According to DFT (r2SCAN), CaAu2Zn3 (P6/mmm) has a first-neighbor distance r(Au–Zn) of 2.60 Å and a first-neighbor distance r(Ca–Au) of 3.17 Å.
At the DFT (r2SCAN) level, Nb2VW (Fm-3m) shows a first-neighbor distance r(Nb–V) of 2.78 Å and a first-neighbor distance r(Nb–W) of 2.78 Å.
At the DFT (r2SCAN) level, Ca3Ag2Zn4 (C2/m) shows a nearest-neighbour Zn–Zn distance of 2.52 Å, a first-neighbor distance r(Ag–Zn) of 2.63 Å and a first-neighbor distance r(Ca–Zn) of 3.16 Å.
At the r²SCAN+rVV10 level, Li3AgBr4 (Pmn21) shows a first-neighbor distance r(Li–Br) of 2.50 Å and a first-neighbor distance r(Ag–Br) of 2.69 Å.
At the DFT (r2SCAN) level, CaLaMg2Ag4 (R-3m) shows a first-neighbor distance r(Mg–Ag) of 2.92 Å, a first-neighbor distance r(Ca–Ag) of 3.02 Å and a first-neighbor distance r(La–Ag) of 3.12 Å.
At the DFT (r2SCAN) level, Rh3IrZn4 (P4/mmm) shows a first-neighbor distance r(Rh–Zn) of 2.58 Å and a first-neighbor distance r(Ir–Zn) of 2.60 Å.
According to r²SCAN+rVV10, K2AgRuBr6 (R-3m) has a first-neighbor distance r(Ru–Br) of 2.52 Å, a first-neighbor distance r(Ag–Br) of 2.76 Å and a first-neighbor distance r(K–Br) of 3.48 Å.
According to DFT (r2SCAN), TbNiSi2 (Cmcm) has a first-neighbor distance r(Ni–Si) of 2.25 Å and a first-neighbor distance r(Tb–Si) of 3.02 Å.
According to r²SCAN+rVV10, C13H17BO3 (P-1) has a first-neighbor distance r(C–H) of 1.08 Å, a first-neighbor distance r(C–O) of 1.22 Å, a first-neighbor distance r(B–O) of 1.36 Å and a nearest-neighbour C–C distance of 1.38 Å.
According to r²SCAN+rVV10, RhTe2S6 (C2/m) has a first-neighbor distance r(Rh–S) of 2.35 Å and a first-neighbor distance r(Te–S) of 2.49 Å.
At the DFT (r2SCAN) level, LaMgPd6 (P4/mmm) shows a first-neighbor distance r(Mg–Pd) of 2.76 Å, a nearest-neighbour Pd–Pd distance of 2.76 Å and a first-neighbor distance r(La–Pd) of 2.92 Å.
At the DFT (r2SCAN) level, SrCu4Au8 (I4/mmm) shows a first-neighbor distance r(Cu–Au) of 2.65 Å, a nearest-neighbour Cu–Cu distance of 2.65 Å and a first-neighbor distance r(Sr–Au) of 3.12 Å.
At the r²SCAN+rVV10 level, Cu3GeTe4 (Pmn21) shows a first-neighbor distance r(Cu–Te) of 2.52 Å and a first-neighbor distance r(Ge–Te) of 2.62 Å.
According to DFT (r2SCAN), Ca2Zn5Al3 (P-4m2) has a first-neighbor distance r(Zn–Al) of 2.48 Å, a nearest-neighbour Zn–Zn distance of 2.52 Å, a nearest-neighbour Al–Al distance of 2.62 Å and a first-neighbor distance r(Ca–Zn) of 3.23 Å.
At the r²SCAN+rVV10 level, Ag2SnBi (Pbcm) shows a nearest-neighbour Ag–Ag distance of 2.78 Å, a first-neighbor distance r(Ag–Sn) of 2.85 Å and a first-neighbor distance r(Ag–Bi) of 2.98 Å.
According to DFT (r2SCAN), Ta3Mn8In (P3m1) has a nearest-neighbour Mn–Mn distance of 2.41 Å, a first-neighbor distance r(Ta–Mn) of 2.85 Å and a first-neighbor distance r(Mn–In) of 2.90 Å.
At the r²SCAN+rVV10 level, SrTmAgSe3 (P21/m) shows a first-neighbor distance r(Ag–Se) of 2.62 Å, a first-neighbor distance r(Tm–Se) of 2.82 Å and a first-neighbor distance r(Sr–Se) of 3.11 Å.
According to DFT (r2SCAN), KAl3Ge2O9 (P63/mmc) has a first-neighbor distance r(Ge–O) of 1.75 Å, a first-neighbor distance r(Al–O) of 1.83 Å and a first-neighbor distance r(K–O) of 2.80 Å.
According to DFT (r2SCAN), FeCu2 (I4/mmm) has a nearest-neighbour Cu–Cu distance of 2.52 Å and a nearest-neighbour Fe–Fe distance of 2.52 Å.
According to DFT (r2SCAN), Hf6Rh5Pd (Immm) has a first-neighbor distance r(Hf–Rh) of 2.71 Å and a first-neighbor distance r(Hf–Pd) of 2.82 Å.
At the DFT (r2SCAN) level, BaCaMg2In4 (R-3m) shows a first-neighbor distance r(Mg–In) of 2.95 Å, a first-neighbor distance r(Ca–In) of 3.25 Å and a first-neighbor distance r(Ba–In) of 3.64 Å.
At the DFT (r2SCAN) level, Fe2Pd8Si (C2/m) shows a first-neighbor distance r(Pd–Si) of 2.42 Å and a first-neighbor distance r(Fe–Pd) of 2.46 Å.
According to DFT (r2SCAN), La2MgNi2 (Immm) has a nearest-neighbour Ni–Ni distance of 2.47 Å, a first-neighbor distance r(Mg–Ni) of 2.82 Å and a first-neighbor distance r(La–Ni) of 3.02 Å.
According to DFT (r2SCAN), Na2Ag2PuSe4 (C2/m) has a first-neighbor distance r(Ag–Se) of 2.61 Å, a first-neighbor distance r(Pu–Se) of 2.87 Å and a first-neighbor distance r(Na–Se) of 3.01 Å.
At the DFT (r2SCAN) level, La5Pb4 (Pnma) shows a nearest-neighbour Pb–Pb distance of 3.18 Å and a first-neighbor distance r(La–Pb) of 3.28 Å.
According to DFT (r2SCAN), Zr6P2S (C2/m) has a first-neighbor distance r(Zr–S) of 2.49 Å and a first-neighbor distance r(Zr–P) of 2.68 Å.
According to DFT (r2SCAN), EuYF5 (C2/c) has a first-neighbor distance r(Y–F) of 2.24 Å and a first-neighbor distance r(Eu–F) of 2.54 Å.
According to r²SCAN+rVV10, Cs5Ga3Se7 (C2/m) has a first-neighbor distance r(Ga–Se) of 2.36 Å and a first-neighbor distance r(Cs–Se) of 3.41 Å.
According to r²SCAN+U+rVV10, Rb3Cr2Cl7 (I4/mmm) has a first-neighbor distance r(Cr–Cl) of 2.47 Å and a first-neighbor distance r(Rb–Cl) of 3.24 Å.
According to DFT (r2SCAN), Mn2Sb3Te (Pm) has a first-neighbor distance r(Mn–Sb) of 2.75 Å and a first-neighbor distance r(Mn–Te) of 2.75 Å.
At the DFT (r2SCAN) level, Ag2(PF6)F2 (P-3m1) shows a first-neighbor distance r(P–F) of 1.61 Å and a first-neighbor distance r(Ag–F) of 2.10 Å.
According to DFT (r2SCAN), Fe2AuAl (P4mm) has a nearest-neighbour Fe–Fe distance of 2.47 Å, a first-neighbor distance r(Fe–Al) of 2.57 Å and a first-neighbor distance r(Au–Al) of 2.70 Å.